1. Cs2SnSe3 (space group C2/m), at 300 K: r2SCAN+rVV10 frequency below which phonons contribute 50% of κL 23 cm^-1, frequency below which phonons contribute 90% of κL 63 cm^-1
2. NaGeNbO₅ (space group P2₁/c): r²SCAN vibrational Helmholtz free energy at 50 K 69 meV atom⁻¹, vibrational Helmholtz free energy at 100 K 68 meV atom⁻¹, vibrational Helmholtz free energy at 200 K 58 meV atom⁻¹, vibrational Helmholtz free energy at 298 K 41 meV atom⁻¹, vibrational Helmholtz free energy at 600 K -46 meV atom⁻¹, vibrational Helmholtz free energy at 1000 K -216 meV atom⁻¹
3. CaGeIrO₆ (space group P3̄1c): HSE06 electronic part of the relative permittivity (εel) 5.41, refractive index (RI) 2.33, optical birefringence 0.566, reflectivity below the band gap 0.159, αe 15.8 Å³ per formula unit
4. KAu(NO₃)₄ (space group P2₁/c): r²SCAN (remark: without LO-TO splitting) highest phonon wavenumber at q = 0 (without LO–TO splitting) 1613 cm^-1
5. KNaTiO₃ (space group C2/c), n-type carriers: r2SCAN + spin-orbit coupling (remark: The electrons are so heavy that they may hop rather than move in bands, which the calculation assumes) max. power factor/τ (T = 300 K) 8.3 ×10¹⁰ W/(m K² s), max. power factor/τ (T = 600 K) 13 ×10¹⁰ W/(m K² s), max. power factor/τ (T = 900 K) 14 ×10¹⁰ W/(m K² s)
6. K₃PtH₅ (space group P4/mbm): r²SCAN ε(0) 8.2
7. paramontroseite vanadium dioxide (space group Pnma), temp. 300 K: r2SCAN+U frequency below which phonons contribute 50% of κL 82 cm^-1, frequency below which phonons contribute 90% of κL 239 cm^-1
8. Se₂S (space group P2₁): r2SCAN and r2SCAN+rVV10 index of refraction for b-polarized light 2.256, refractive index n for polarisation along θ = 85° from z, φ = 180° from x 2.617, refractive index n for polarisation along θ = 5° from z, φ = 0° from x 3.295
9. tetragonal BaO2 (space group I4/mmm): r²SCAN temperature coefficient of the band gap at room temperature -0.08 meV/K, band gap ZPR -359 meV, vibrational correction to the energy gap at room temperature including zero-point motion -343 meV, Eg(300 K) − Eg(0 K) 16 meV, average electronic contribution to the dielectric constant 3.40
10. La₆MnGe₂S₁₄ (space group P3): r²SCAN average phonon frequency of the La atoms 108 cm^-1, average phonon frequency of the Mn atoms 134 cm^-1, average phonon frequency of the Ge atoms 213 cm^-1, average phonon frequency of the S atoms 227 cm^-1
11. Sr₂P₇Br (space group P2₁3): r²SCAN highest lattice vibrational frequency 468 cm^-1, maximum ωLO(Γ) 468 cm^-1, average phonon frequency ⟨ω⟩ 225 cm^-1, Debye temperature from the mean phonon frequency 433 K, maximum phonon gap width Δω_max 83 cm^-1, ZPVE 41.9 meV atom⁻¹
12. Ba₂Y₃Si₂O₈F₅ (space group Pba2): r²SCAN one-dimensional r.m.s. amplitude of vibration of barium atoms at 0 K 0.038 angstrom, one-dimensional r.m.s. amplitude of vibration of yttrium atoms at 0 K 0.035 angstrom, one-dimensional r.m.s. amplitude of vibration of silicon atoms at 0 K 0.041 angstrom, one-dimensional r.m.s. amplitude of vibration of oxygen atoms at 0 K 0.058 angstrom, one-dimensional r.m.s. amplitude of vibration of fluorine atoms at 0 K 0.066 angstrom